Simulation summary

| Compound | Case | Theory | Remark | Result |
|---|---|---|---|---|
| self-trapped holes (a peroxide at charge +2) in amorphous InGaZnO4 | on atoms within a few Å of an O site at the top of the valence band, originally bonded to Zn at 1.87 Å, Zn at 1.90 Å, In at 2.06 Å | DFT-r2SCAN | a learned potential made the glass; not checked against measurements, and a related check on crystals missed; a single hole may be bound too weakly; one site in one model; a lower form of another sort isn't counted; the holes would rather be in the valence band | E_CBM - E(2+/+) 1.55 eV; E_CBM - E(+/0) 1.90 eV; E(2+/+) - E_VBM -0.10 eV; E(+/0) - E_VBM -0.45 eV |
| O at an interstitial site in amorphous In-Ga oxide (In:Ga = 3:1 at. ratio) | site with a peroxide configuration at q = 0, O–Ga = 2.07 Å and O–In = 2.25, 2.61 Å on one O, O–In = 2.05, 2.19 Å on the other | DD-PBE0 | a learned potential made the glass; not checked against measurements, and a related check on crystals missed; one site in one model | E_CBM - E(0/2-) 0.83 eV; E(0/2-) - E_VBM 2.18 eV |
| F on O's site in amorphous Ga-Zn oxide (Ga:Zn = 1:1) | at an O site originally bonded to Ga at 1.83 Å, Zn at 1.97 Å, Zn at 2.07 Å, Zn at 2.31 Å | HSE06 (relaxed in HSE06) | a learned potential made the glass; not checked against measurements; one site in one model | E_CBM - E(+/-) -0.32 eV |
| interstitial O in amorphous In-Ga-Zn oxide (In:Ga:Zn = 1:2:1) | at a site where it rests at charge 0 as a peroxide ion, with O bonded to In at 2.14 Å, In at 2.20 Å, and O bonded to Zn at 2.01 Å, Zn at 2.21 Å, In at 2.25 Å | HISS | a learned potential made the glass; not checked against measurements, and a related check on crystals missed; a single hole may be bound too weakly; one site in one model | E_CBM - E(0/-) 0.40 eV; E_CBM - E(-/2-) 1.96 eV; E(0/-) - E_VBM 3.34 eV; E(-/2-) - E_VBM 1.78 eV |
| substitutional Be on the B site (Be_B) in freestanding monolayer h-BN | - | r2SCAN+rVV10 | the conduction band edge is a weakly bound state; such values missed their lab check | E_CBM - E(0/-) 4.13 eV |